underdense amorphous InGaZnO$_{4}$ of density 4.75 g/cm³, O atom (neighbours Ga at 1.88 Å (which has 4 O), Ga at 1.90 Å (4 O), In at 2.07 Å (4 O); 2.77 Å from the defect) at an O vacancy (charge +1; the missing O was bonded to 3 In; nearest metals In at 2.0 Å, In at 2.2 Å, In at 2.3 Å, Ga at 3.3 Å and Ga at 3.7 Å); HSE06 on r2SCAN geometries (remark: not checked against measurements; a learned potential made the glass; this form is never the stable one in HSE06); oxygen-17 isotropic hyperfine coupling (HFC) -110 MHz; principal ¹⁷O hyperfine coupling constant of smallest magnitude -100 MHz; ¹⁷O HFC tensor principal value of intermediate magnitude -100 MHz; largest-magnitude principal value of the ¹⁷O hyperfine tensor -131 MHz